Simulation summary

amorphous Al2O3 with 7.2 OH per nm², surface Al atom (bonded to 5 O, and to O of the adsorbate; 1.9 Å below the adsorbate-free surface's top heavy atom) beside intact adsorbed HCOOH, coverage 0.90 per nm²; r2SCAN ΔSCF on r2SCAN+rVV10 geometries (remark: one small patch, and a learned potential made the glass; the surface is metastable, as it has a lower form; at best metastable, as a reacted form is lower); core-level Al 2p3/2 binding-energy shift (relative to the substrate's own line): 0.91 eV; initial-state part of the Al 2p3/2 shift (relative to the substrate's own line): 0.75 eV; final-state (screening) part of the Al 2p3/2 shift (relative to the substrate's own line): 0.16 eV